Simulation summary

r²SCAN gives LaYIn$_6$ (P-6m2, hexagonal) a zz component of the La electric-field-gradient tensor in its principal axis system of 1.69 ×10²¹ V/m², a La-site field-gradient asymmetry parameter of 0.00, an absolute value of eQV_zz/h at the lanthanum nucleus of 8.44 MHz and a La NQR frequency ν$_{NQR}$ (highest line) of 1.81 MHz.
r²SCAN gives RbSeO$_3$F (Pnma, orthorhombic) a zz component of the F electric-field-gradient tensor in its principal axis system of 20.6 ×10²¹ V/m² and a F-site field-gradient asymmetry parameter of 0.02.
r²SCAN gives BaSm$_2$PtO$_5$ (P4/mbm, tetragonal) a zz component of the Ba electric-field-gradient tensor in its principal axis system of -5.69 ×10²¹ V/m², a Ba-site field-gradient asymmetry parameter of 0.00, an absolute value of eQV_zz/h at the barium nucleus of 32.5 MHz and a Ba NQR frequency ν$_{NQR}$ (highest line) of 16.2 MHz.
r²SCAN gives ZrTaCu$_2$Ge$_4$ (P4mm, tetragonal) a zz component of the Zr electric-field-gradient tensor in its principal axis system of 1.29 ×10²¹ V/m², a Zr-site field-gradient asymmetry parameter of 0.00, an absolute value of eQV_zz/h at the zirconium nucleus of 5.50 MHz, a Zr NQR frequency ν$_{NQR}$ (highest line) of 1.65 MHz, a zz component of the Ta electric-field-gradient tensor in its principal axis system of -9.75 ×10²¹ V/m² and a Ta-site field-gradient asymmetry parameter of 0.00.